Task: estimate the PET-OMat-S (machine-learned potential) result for ordered LiFeP$_{0.5}$As$_{0.5}$ [P4mm].
Answer: bulk modulus B 67 GPa